Computed values

Within ωB97M-V//r2SCAN+rVV10, the reaction N-H* + HfCp2Cl2 → N-Hf(C5H5)2Cl* + HCl (HfCp2Cl2 = dichlorobis(cyclopentadienyl)hafnium) on a-Si₃N₄ surface bearing 4.3 NH₂ groups and 4.3 NH groups per nm² (slab cell with a surface area of 1.16 nm²) (remark: r2SCAN+rVV10 missed its lab check on barriers; its edge-sharing tetrahedra may be unusually reactive; one patch of a glass that a learned potential made; the adsorbed and transition states count from slightly different forms of the surface; the slab has a lower form) is found to have an activation barrier (from the adsorbed state) of 1.05 eV. Within PBEsol, the Al monovacancy on the Al termination of CsCl-type NiAl(100) (non-reconstructed surface, lowest-γ termination) (remark: the same calculation in r2SCAN missed its lab check on pure metals' adatoms; this ideal face wouldn't be stable in equilibrium) is found to have a migration barrier of 0.74 eV. A Zn atom (bonded to 4 O at 1.93 to 2.12 Å) in amorphous mixed oxide of indium, gallium and zinc in the atomic proportions 1:1:4 (pristine structure from quench run 2) was studied in r2SCAN with semicore states (remark: such values missed their lab check; a learned potential made the glass; the sign means little, as η is near 1), where its quadrupole coupling C_Q of ⁶⁷Zn equals 20.5 MHz. Within HSE06 (partly with r2SCAN force constants) + T-matrix and Boltzmann transport, substitutional Ca on the Mg site (Ca_Mg) in rock-salt MgO (neutral defects at 1e20 cm⁻³) (remark: the same calculation in r2SCAN missed its lab check) is found to have a mean phonon-defect scattering rate from the force-constant change alone (2 THz) of 0.083 ns⁻¹, a mean phonon-defect scattering rate from the force-constant change alone (3 THz) of 0.43 ns⁻¹, a mean phonon-defect scattering rate from the force-constant change alone (4 THz) of 1.5 ns⁻¹, a mean phonon-defect scattering rate from the force-constant change alone (6 THz) of 8.7 ns⁻¹, a mean phonon-defect scattering rate from the force-constant change alone (8 THz) of 41 ns⁻¹ and a mean phonon-defect scattering rate from the force-constant change alone (12 THz) of 130 ns⁻¹. An ordered alloy with Mg substituting for 1 of 8 Al atoms in AlN (P6₃mc) (WZ structure, P3m1 Al₇MgN₈ cell, charge state q = 0, (101̄0)[1̄21̄0] shear loading, other σij = 0) was studied in r2SCAN, where its volume change (at 21% shear strain) equals -2.2 %, its volume change (at 22.8% shear strain) equals -2.7 % and its volume change (at 24.5% shear strain) equals -3.4 %. Interstitial H paired with Al substituting for Ru in Ru (P6₃/mmc) (cell with 96 lattice sites, defect–defect distance 4.28 Å, 1 bridging host atom, H 6-fold coordinated to Ru) was studied in PBEsol on rescaled r2SCAN geometries (remark: not checked against measurements), where its binding energy (positive if they attract) equals -0.006 eV. a coherent rutile TiO₂/GeO₂ multilayer with periodic (001) stacking (1 and 1 cation planes in turn, stress-free, space group Cmmm, the ideal rutile cell's axes a ≤ b, single domain at 0 K and fixed strain) was studied in PBEsol (remark: the same calculation in r2SCAN+rVV10 missed its lab check; undoped rutile TiO2 comes out much too soft), where its lowest principal static permittivity equals 26.7, its middle principal static permittivity equals 38.1 and its highest principal static permittivity equals 179. Within HSE06, Rh on Hf's site in monoclinic HfO2 (P21/c) (net spin 1 μB at charge -4 and 0 μB at charge -5) (remark: one charge is never the lowest (negative U); such energies were too low in their lab check) is found to have a vertical photoionization energy (electron release from charge -5) of 1.71 eV. Within r2SCAN+rVV10, the band of the symmetric stretch of H bonded to Ge and Si (one mode per cell) at the reacting site after the step Ge2H6(g) → Ge2H5* + H* (at neighbouring atoms of two dimers in one row (bare Si and bare Si)) on bare Si(001) slab with the (2×1) reconstruction (A_cell = 2.4 nm²) (remark: the product may have lower forms) is found to have a harmonic wavenumber of 957 cm-1 and a harmonic wavenumber with D in place of H of 682 cm-1. Within HISS, V_O defect in amorphous Ga-Zn oxide, Ga/Zn = 2/1 (N = 168 atoms, sample 7, EF − E_CBM = 0, with respect to ½O₂) (remark: a learned potential made the glass; not checked against measurements; the highest saddle's energy is only estimated; corrected for the glass's own relaxation) is found to have a lowest formation energy plus long-range migration barrier (charge +2) of 5.83 eV. Within BEEF-vdW on rescaled rev-vdW-DF2 geometries, Al in place of one Si atom 4.2 Å below the Si-terminated MnP-type RhSi(011) surface (axes b < a < c) (remark: the same calculation in rev-vdW-DF2 missed its lab check on pure metals) is found to have a substitution energy (Al taken from solid Al, Si returned to solid Si) of 0.19 eV. the gas-phase dissociative ionization e⁻ + SiMe(OEt)2 → Si(OEt)2⁺ + CH3 + 2 e⁻ was studied in PBE0-D3(BJ)//ωB97X-D3(BJ) (remark: not checked against measurements), where its thermochemical threshold energy at 0 K equals 9.99 eV. the gas-phase reaction Sn(NEtMe)4 + H2S → Sn(NEtMe)3(SH) + HNEtMe was studied in transition-state theory on r2SCAN-D4//PBE0-D3(BJ) (remark: not checked against measurements; the reactants first form a complex; the barrier from the reactants' complex may be much higher), where its log10 of the rate per molecule in s⁻¹ under 100 Pa of the co-reactant (200 °C) equals 3.9, its log10 of the rate per molecule in s⁻¹ under 100 Pa of the co-reactant (300 °C) equals 3.5 and its log10 of the rate per molecule in s⁻¹ under 100 Pa of the co-reactant (400 °C) equals 3.3. Within HSE06, substitutional Ge on the In site (Ge_In) in zinc-blende InAs (q = +1) is found to have a distance from Ge to As (the 4 nearest As) of 2.49 Å and a stretching force constant between Ge and As (the 4 nearest As) of 5.2 eV/Å². Within r2SCAN+rVV10//rev-vdW-DF2, MoCp2 adsorbed on Mo/N-terminated β-Mo2N(001) (remark: the same calculation in rev-vdW-DF2 missed its lab check) is found to have a formation energy (against Mo(s), CH4(g) and H2(g)) of 10.03 eV. a pair of neutral Ni and Bi atoms in vacuum (lowest electronic state found, relative to the separated-atom limit) was studied in scalar-relativistic MP2 (remark: not checked against measurements; lacks spin-orbit coupling, which matters here; far from CCSD(T), as second order isn't enough), where its interaction energy (1.5 Å apart) equals 17.20 eV, its interaction energy (1.6 Å apart) equals 9.074 eV and its interaction energy (1.8 Å apart) equals 0.574 eV.